{"compound": "(101)-oriented α-cristobalite SiO2 with a single-silanol surface concentration of 4.9 × 10¹⁴ cm⁻²", "system": "Al atom (in C2H4Al; bonded to 2 C, and to 2 O of the surface) of the adsorbed product of the step O-AlEt2* → O-Al(CH2CH2)* + C2H6 (earlier: AlEt3 monomer binds at O-H and loses Et as C2H6), coverage = 0.61/nm2", "method": "PBEsol ΔSCF on r2SCAN+rVV10 geometries", "remark": "not checked against measurements; the product may have lower forms", "Al 2p3/2 core-level shift (CLS) referenced to Al with 3 bonded C neighbors in the isolated AlEt3 molecule [eV]": 0.27}
{"compound": "overlayer of Al(CH3) on Al-terminated NiAl(100)", "system": "1.0 nm² surface supercell", "method": "r2SCAN+rVV10//rev-vdW-DF2", "remark": "not checked against measurements; at best metastable in rev-vdW-DF2; a forced packing, past saturation", "average formation energy per adsorbate with respect to solid Al, CH4 gas and H2 gas, 11.0 adsorbates/nm² [eV]": 0.43}
{"compound": "rutile GeO2", "space_group": "P42/mnm", "system": "interstitial Mg, charge +2, no free-carrier scattering, 1e20 defects/cm³", "method": "HSE06 (partly with r2SCAN force constants) + T-matrix and Boltzmann transport", "remark": "the same calculation in r2SCAN missed its lab check on dopants that give free carriers; the defect's scattering is probably a little low", "mean phonon-defect scattering rate at 1.5 THz (force-constant perturbation only) [ns⁻¹]": 3.8, "mean phonon-defect scattering rate at 2 THz (force-constant perturbation only) [ns⁻¹]": 14, "mean phonon-defect scattering rate at 3 THz (force-constant perturbation only) [ns⁻¹]": 92, "mean phonon-defect scattering rate at 4 THz (force-constant perturbation only) [ns⁻¹]": 230, "mean phonon-defect scattering rate at 6 THz (force-constant perturbation only) [ns⁻¹]": 140, "mean phonon-defect scattering rate at 8 THz (force-constant perturbation only) [ns⁻¹]": 130}
{"compound": "gaseous NiPr", "system": "name: isopropylnitrene", "method": "binary-encounter-Bethe (BEB) theory on G0W0 levels//ωB97X-D3(BJ)", "remark": "not checked against measurements", "k_iz (Maxwellian, T_e = 2 eV) [m³/s]": 1.3e-16, "k_iz (Maxwellian, T_e = 3 eV) [m³/s]": 1.3e-15, "k_iz (Maxwellian, T_e = 5 eV) [m³/s]": 1.1e-14, "k_iz (Maxwellian, T_e = 10 eV) [m³/s]": 6.3e-14}
{"compound": "a-InGaZnO (In:Ga:Zn = 2:3:1)", "system": "O atom (bonded to 1 In, 1 Ga and 2 Zn; 2.90 Å from the defect) at an O vacancy holding one H (charge +1; as H on metal; the missing O was bonded to 2 Ga and 1 Zn; nearest metals Ga at 1.7 Å, Zn at 2.2 Å, Ga at 2.2 Å, Zn at 2.8 Å and Ga at 3.2 Å)", "method": "r2SCAN", "remark": "not checked against measurements; a learned potential made the glass; includes a lasting rearrangement of the glass; without the cell's charged background, about 0.2 eV higher per unit of positive charge; with the core hole its sign may differ", "initial-state contribution to the O 1s binding energy shift from the average over O atoms in the defect-free film [eV]": 0.17, "O 1s BE shift (initial state only, same atom, defective minus pristine) [eV]": 0.17}
{"compound": "the transition state of the gas-phase abstraction SiH(CH3)3 + CF3 → SiH(CH2)(CH3)2 + CHF3", "system": "doublet path", "method": "ωB97X-D3(BJ)", "imaginary frequency magnitude [cm⁻¹]": 1792, "net charge of the first reactant fragment from Hirshfeld population analysis [e]": 0.05, "excess of spin-up over spin-down electrons on the first reactant's atoms": 0.51}
{"compound": "gas-phase dissociative ionization e⁻ + Si(NMe2)4 → Si(NMe2)3 + NMe2⁺ (rearranged) + 2 e⁻", "method": "PBE0-D3(BJ)//ωB97X-D3(BJ)", "remark": "not checked against measurements", "0 K thermochemical limit for the reaction [eV]": 9.87}
{"compound": "unmodified MgO (100) surface", "system": "ordered monolayer of the amine C12H27N (R-NH2 → RNH2*, R = dodecyl)", "method": "BEEF-vdW on rev-vdW-DF2 geometries", "remark": "not checked against measurements; a small difference, which magnifies errors", "differential reaction energy per molecule from 3.25 to 3.79 molecules/nm² (negative = favorable) [eV]": -0.9, "differential reaction energy per molecule from 3.79 to 4.55 molecules/nm² (negative = favorable) [eV]": -1.2}
{"compound": "second transition state in the aqueous cleavage of the Ge-Ge bond of Ge(OGeH3)(GeH3)2-GeH3 (a cluster model of germanium under its native oxide) by OH⁻", "system": "3 further explicit waters, etchant at 1 mol/L, direct path with no adduct; at this point: H transfer", "method": "B3LYP-D4/C-PCM", "d(Ge–Ge) for the bond to the leaving group [angstrom]": 4.151, "imaginary frequency magnitude [cm⁻¹]": 1376}
{"compound": "zincblende gallium phosphide", "system": "Pt_Ga defect, charge -2, spin 1/2, about Cs symmetry, nucleus: P with 4 Ga at 2.35 to 2.38 Å, 5.88 Å from the atom with the most spin", "method": "HSE06", "remark": "the isotropic part lacks core polarization", "³¹P principal hyperfine coupling constant (smallest in magnitude) [MHz]": 33.8, "intermediate-magnitude principal value of the ³¹P hyperfine tensor [MHz]": 34.4, "³¹P principal hyperfine coupling constant (largest in magnitude) [MHz]": 46.8}
{"compound": "reaction Al(EtCp)Cl* → AlCl* + (EtCp)* on Al/Ir-terminated IrAl(110)", "method": "harmonic transition-state theory on rev-vdW-DF2", "remark": "this method missed its lab check on barriers; an adsorbate's ring lies on the surface, and has nearly left its metal", "log10 of the forward rate coefficient in s⁻¹ at 200 °C": 10.2, "log10 of the forward rate coefficient in s⁻¹ at 300 °C": 10.7, "log10 of the forward rate coefficient in s⁻¹ at 400 °C": 11.1}
{"compound": "reaction 2 MoF5(g) + 10/3 (CH3)3CNH2(g) → Mo2N(s) + 10/3 CH3C(CH2)CH3(g) + 7/6 N2(g) + 10 HF(g)", "method": "optB88-vdW//rev-vdW-DF2", "remark": "this method missed its lab check, putting depositions too far uphill", "electronic energy change of the reaction, ΔE [eV]": 5.74, "Gibbs reaction energy at 200 °C, all gases at 1 bar each [eV]": -0.93, "Gibbs reaction energy at 300 °C, all gases at 1 bar each [eV]": -2.17, "Gibbs reaction energy at 400 °C, all gases at 1 bar each [eV]": -3.42}
{"compound": "hydrogen-terminated silicon (111) surface (one H per topmost atom) after replacing 2.6 hydrogen atoms per square nanometer with bromine", "system": "recoil ejection of SiBr from the surface, 18.73 eV of recoil energy imparted along the outward normal to the entire SiBr moiety, attached via 3 Si–Si bonds with its Si lying 2.25 Å beneath the topmost atom, 1.15 nm² simulation cell, 0 K, single run", "method": "r2SCAN molecular dynamics", "SiBr displacement along the outward normal at t = 9.1 fs [angstrom]": 0.52, "SiBr displacement along the outward normal at t = 18.58 fs [angstrom]": 1.04, "SiBr displacement along the outward normal at t = 28.37 fs [angstrom]": 1.54, "SiBr displacement along the outward normal at t = 38.53 fs [angstrom]": 2.02, "SiBr displacement along the outward normal at t = 50.91 fs [angstrom]": 2.58, "SiBr displacement along the outward normal at t = 62.08 fs [angstrom]": 3.06}
{"compound": "an O vacancy in amorphous In-Zn oxide (In:Zn = 2:1)", "method": "DD-PBE0", "remark": "a learned potential made the glass; not checked against measurements", "standard deviation over sites of the lowest single-hop vacancy migration barrier, charge +2 [eV]": 0.23}
{"compound": "enolic acetylacetone molecule adsorbed on a clean ZrN(100) slab", "system": "non-dissociative adsorption, θ = 0.73 nm⁻²", "method": "r2SCAN+rVV10", "remark": "this method missed its lab check", "adsorption energy E_ads (negative = exothermic) [eV]": -3.19}
{"compound": "cubic BN (F-43m) doped with Ge on 3.12% of the N sites (2.7×10²¹ cm⁻³)", "system": "non-SOC calculation, ordered array of charge-neutral dopants, undoped r2SCAN cell parameters, dopant point group 3m", "method": "TASK on r2SCAN geometries", "remark": "not checked against measurements; another form is close in energy, and other methods may prefer it", "net magnetic moment per dopant [μ_B]": 1, "atom-resolved magnetic moment M(Ge) [μ_B]": 0.31, "magnetic moment μ_NN on the neighbors of Ge [μ_B]": 0.27}
{"compound": "purple plague (AuAl2)", "space_group": "Fm-3m", "system": "free-standing [110] nanowire (d = 1.16 nm), 25 atoms per unit cell, composition Al16Au9, T = 300 K, transport along the wire axis", "method": "PBEsol on rescaled r2SCAN geometries", "remark": "not checked against measurements", "Sharvin conductance [G₀]": 8.93, "ballistic Landauer conductance per cross-sectional area G/A [×10¹⁵ S/m²]": 0.653, "ratio of ballistic conductance per cross-sectional area to that of the bulk": 0.910, "fraction of bulk conductivity at the same constant scattering time": 0.599}
{"compound": "cubic indium oxide", "system": "C_i defect, charge state +4", "method": "PBEsol (partly with r2SCAN force constants) + T-matrix", "remark": "not checked against measurements; the defect's scattering is probably a little low; a charged defect's resonance can depend on the cell's size", "ν_res, lowest resonant scattering frequency of phonons, sharp or broad, from phase shifts [THz]": 2.0}
{"compound": "rutile titanium dioxide", "system": "Mn_Ti defect, total magnetization (μB): 4 for q = +1, 3 for q = 0", "method": "HISS", "remark": "the same atoms are lower as another defect; depends on the cell's size; such values missed their lab check", "accepting-mode phonon energy ħΩ for charge state +1, along the +1/0 configuration coordinate [meV]": 36, "Franck–Condon energy E_FC in final charge state 0, from the ground-state geometry of initial charge state +1 [eV]": 1.36, "Huang–Rhys factor in charge state 0, starting from the geometry of charge state +1": 33, "accepting-mode phonon energy ħΩ for charge state 0, along the +1/0 configuration coordinate [meV]": 37, "luminescence band width at 0 K for capture of an electron by the defect with charge +1 [eV]": 0.56}
{"compound": "(111) face of TiN with NH filling all positions of the missing next nitrogen layer", "system": "Ti atom (in C6H18N3Ti; bonded to 3 N, and to 3 N of the surface) of the adsorbed product of the step N-Ti(NEtMe)3* + NH3 → N-Ti(NH2)(NEtMe)2* + HNEtMe (earlier: Ti(NEtMe)4 binds at N-H and loses NEtMe as HNEtMe), coverage = 1.08/nm2", "method": "r2SCAN+rVV10", "remark": "an idealized termination; the product may have lower forms", "Ti-N bond length (min) [angstrom]": 1.97, "length of the longest titanium–nitrogen bond [angstrom]": 1.98, "minimum adsorbate–substrate bond length d(Ti–N) [angstrom]": 2.08, "largest Ti(adsorbate)–N(surface) bond distance [angstrom]": 2.44, "Δz above the uppermost heavy atom of the adsorbate-free surface [angstrom]": 1.6}
{"compound": "hafnium monosilicide (HfSi)", "space_group": "Pnma", "system": "(v_Hf + O_i) complex", "method": "r2SCAN", "remark": "not checked against measurements", "ΔE_f relative to the most stable O site (Hf-rich limit set by E_f = 0 for a native defect) [eV]": 6.26, "ΔE_f relative to the most stable O site (Si-rich limit set by E_f = 0 for a native defect) [eV]": 0.00, "ΔE_f relative to the most stable O site (midpoint chemical potentials) [eV]": 2.34}
{"compound": "orthorhombic Pca2₁ ZrO2", "system": "(011) film, biaxial strain ε = +1%, uniform switching, tetragonal pathway", "method": "LDA", "remark": "not checked against measurements", "ferroelectric switching barrier [meV per formula unit]": 45.1, "spontaneous polarization P_s (half the switched charge along c) [μC/cm2]": 54.4}
{"compound": "TS3 structure on the aqueous-phase pathway for Ti–O scission of Ti(OH)3-OTi(OH)3 (a molecular model of TiO2) by the HF2⁻ anion", "system": "4 further explicit waters, etchant at 1 mol/L, a path on which the metal first binds the new group; at this point: Ti-O breaks", "method": "B3LYP-D4/C-PCM", "distance between the central Ti and the leaving O [angstrom]": 2.957, "imaginary frequency magnitude [cm⁻¹]": 30}
{"compound": "the reaction SiHF3* → SiHF2* + F* on Si-terminated Mo5Si3(110)", "method": "r2SCAN+rVV10//rev-vdW-DF2", "remark": "the same calculation in rev-vdW-DF2 missed its lab check", "intrinsic activation energy of the surface step, from the adsorbed reactant [eV]": 0.92, "apparent activation barrier, referenced to the gas-phase reactant [eV]": 0.65}
{"compound": "monoclinic hafnium oxide", "space_group": "P21/c", "system": "W_i defect, charge +4, atom: Hf with 7 O at 2.01 to 2.34 Å and 1 W at 2.51 Å, 2.5 Å from the defect", "method": "r2SCAN", "remark": "the ground state's spin is unsure", "ground-state Bader charge of Hf [e]": 2.41, "defect-induced change in the Bader charge on hafnium [e]": -0.24}
{"compound": "protolytic equilibrium [Mg(C6H6O7)(H2O)3] ⇌ [Mg(C6H5O7)(H2O)3]⁻ + H⁺ in aqueous medium", "system": "ligand, in any protonation state: citrate", "method": "LC-ωPBE-D3(BJ)/SMD//B3LYP-D4 with no outer waters and a literature proton hydration energy", "remark": "the same calculation in ωB97M-V/SMD missed its lab check; the method's mean absolute error on like measurements is 4.1 log units", "−log₁₀ K_a (T = 25 °C)": 6.2}
{"compound": "V_O + H, one H captured by an O vacancy, in amorphous InGaSnZnO (In:Ga:Sn:Zn = 2:1:1:2)", "method": "DD-PBE0", "remark": "a learned potential made the glass; not checked against measurements", "site-to-site standard deviation of the lowest H hopping barrier, metal-to-metal hops, q = +1 [eV]": 0.60}
{"compound": "ZnTe (F-43m) with 6.25% of the Te atoms replaced by P (1.1×10²¹ cm⁻³)", "system": "periodically arranged neutral impurities, cell dimensions from r2SCAN+rVV10 for the undoped crystal, no spin-orbit interaction", "method": "LAK on r2SCAN geometries", "remark": "the same calculation in HSE06 missed its lab check", "rigid-band blue shift of the absorption edge of the undoped host at the same hole density [eV]": 0.454, "optical effective mass of the undoped host at the same hole concentration in the rigid-band approximation [m_0]": 0.548, "unscreened free-carrier plasma energy from rigid emptying of the undoped host's valence bands to the same hole concentration [eV]": 1.67}
{"compound": "polar Pca2₁ phase of HfO2 with 12.5 cat.% Sc and compensating vacancies on 3.12% of O sites", "system": "(001) epitaxial film, 0% biaxial strain, alloy modeled by one Hf28Sc4O62 SQS", "method": "PBEsol", "remark": "not checked against measurements", "calculated E_gap (counting any defect levels) [eV]": 3.84}
{"compound": "2H-aluminum nitride", "system": "(Zr_Al + B_Al) complex, minimum-energy configuration at every charge state", "method": "HSE06", "remark": "not checked against measurements", "Fermi level above E_V at which the stable charge state changes between +1 and 0, for a hydrostatic volume change of -1.5% [eV]": 4.350, "Fermi level above E_V at which the stable charge state changes between +1 and 0, for a hydrostatic volume change of +1.5% [eV]": 4.312, "Fermi level above E_V at which the stable charge state changes between +1 and 0, with -2% biaxial strain in the (001) plane [eV]": 4.610, "Fermi level above E_V at which the stable charge state changes between +1 and 0, with +2% biaxial strain in the (001) plane [eV]": 4.071, "CTL (+1/0) from the valence band edge at -1% strain, [100] uniaxial loading, most favourable orientation [eV]": 4.372, "CTL (+1/0) from the valence band edge at +1% strain, [100] uniaxial loading, most favourable orientation [eV]": 4.263}
{"compound": "short-circuited RuO2(100)/Hf0.5Zr0.5O2(001)/RuO2(100) capacitor with a polar Pca2_1 film and O-terminated electrodes", "system": "8 cation planes thick, ordered alloy, rutile RuO2 strained to fit the film, abrupt single-domain model, polarization counted from cubic fluorite, with 1/2 O removed and 1/2 N added for each outermost cation at its top interface, polarized toward the top interface", "method": "RPBE on r2SCAN+rVV10 geometries", "remark": "not checked against measurements; an electrode reconstructed; an energy is sensitive to spin; the film became distorted at an interface; the reference film became distorted at an interface; includes any change in the interface's reconstruction", "energy change from the stoichiometric interface (relative to O2 and N2 at 0 K, uncorrected) [eV per O replaced]": 2.97}
{"compound": "HfZrO4", "space_group": "Pc", "system": "Al on Zr's site next to N on O's site, polar orthorhombic phase, Hf and Zr in alternate (001) planes, charge +3, spin 1/2, on the O site with 1 Hf and 2 Zr at a mean 2.11 Å, about C1 symmetry, nucleus: Hf with 7 O at 2.06 to 2.30 Å, 3.1 Å from the atom with the most spin", "method": "DD-PBE0 on HSE06 geometries", "remark": "the isotropic part lacks core polarization", "isotropic hyperfine coupling constant of ¹⁷⁷Hf [MHz]": 20.2, "¹⁷⁷Hf anisotropic hyperfine parameter b (A∥ = a + 2b) [MHz]": 2.88}